crystal & symmetry & method & result \\
\hline
ordered PdIn0.5Ga2.5 & Immm, #71 & r2SCAN & imaginary part of the interband dielectric function at 3 eV 12; imaginary part of the interband dielectric function at 5 eV 7.1 \\
Pt6AuGa & P4/mmm, #123 & r2SCAN & imaginary part of the interband dielectric function at 3 eV 13; imaginary part of the interband dielectric function at 5 eV 5.9 \\
Ta2Te3 & C2/m, #12 & r²SCAN+rVV10 & imaginary part of the interband dielectric function at 0.5 eV 11; imaginary part of the interband dielectric function at 0.75 eV 12; imaginary part of the interband dielectric function at 1 eV 11; imaginary part of the interband dielectric function at 1.25 eV 15; imaginary part of the interband dielectric function at 1.5 eV 13; imaginary part of the interband dielectric function at 2 eV 13 \\
Y3RuIn3Sn2 & P-62m, #189 & r2SCAN & imaginary part of the interband dielectric function at 3 eV 21; imaginary part of the interband dielectric function at 5 eV 7.5 \\
NbNi4Al5 & P4/mmm & r2SCAN & imaginary part of the interband dielectric function at 0.5 eV 75; imaginary part of the interband dielectric function at 0.75 eV 33; imaginary part of the interband dielectric function at 1 eV 24; imaginary part of the interband dielectric function at 1.25 eV 18; imaginary part of the interband dielectric function at 1.5 eV 19; imaginary part of the interband dielectric function at 2 eV 15 \\
Ca2RhIrGe2 & Ibam, #72 & r2SCAN & imaginary part of the interband dielectric function at 3 eV 9.4; imaginary part of the interband dielectric function at 5 eV 7.1 \\
La4NiGa3 & Pmm2, #25 & r2SCAN & imaginary part of the interband dielectric function at 0.5 eV 56; imaginary part of the interband dielectric function at 0.75 eV 45; imaginary part of the interband dielectric function at 1 eV 36; imaginary part of the interband dielectric function at 1.25 eV 29; imaginary part of the interband dielectric function at 1.5 eV 24; imaginary part of the interband dielectric function at 2 eV 23 \\
LaPtCuAl5 & Imm2, #44 & r2SCAN & imaginary part of the interband dielectric function at 3 eV 16; imaginary part of the interband dielectric function at 5 eV 7.8 \\
LaMnAgGe2 & I-4m2 & r2SCAN & imaginary part of the interband dielectric function at 3 eV 14; imaginary part of the interband dielectric function at 5 eV 8.3 \\
GdTc2P2 & I4/mmm, #139 & r2SCAN & imaginary part of the interband dielectric function at 3 eV 13; imaginary part of the interband dielectric function at 5 eV 9.9 \\
BaZn2Ga & Amm2, #38 & r2SCAN & imaginary part of the interband dielectric function at 3 eV 14; imaginary part of the interband dielectric function at 5 eV 4.5 \\
CrMnFe2 & P4mm, #99 & r2SCAN & imaginary part of the interband dielectric function at 3 eV 22; imaginary part of the interband dielectric function at 5 eV 8.2 \\
Y4MgAu5 & P4/mmm & r2SCAN & imaginary part of the interband dielectric function at 0.5 eV 108; imaginary part of the interband dielectric function at 0.75 eV 48; imaginary part of the interband dielectric function at 1 eV 24; imaginary part of the interband dielectric function at 1.25 eV 16; imaginary part of the interband dielectric function at 1.5 eV 12; imaginary part of the interband dielectric function at 2 eV 7.8 \\
PdCuAu4 & C2/m, #12 & r2SCAN & imaginary part of the interband dielectric function at 0.5 eV 46; imaginary part of the interband dielectric function at 0.75 eV 22; imaginary part of the interband dielectric function at 1 eV 16; imaginary part of the interband dielectric function at 1.25 eV 13; imaginary part of the interband dielectric function at 1.5 eV 14; imaginary part of the interband dielectric function at 2 eV 11 \\
HfZr2P & Cmcm & r2SCAN & imaginary part of the interband dielectric function at 0.5 eV 29; imaginary part of the interband dielectric function at 0.75 eV 25; imaginary part of the interband dielectric function at 1 eV 25; imaginary part of the interband dielectric function at 1.25 eV 27; imaginary part of the interband dielectric function at 1.5 eV 30; imaginary part of the interband dielectric function at 2 eV 24 \\
Sc3Cu9Ga2 & Immm & r2SCAN & imaginary part of the interband dielectric function at 3 eV 9.6; imaginary part of the interband dielectric function at 5 eV 8.4 \\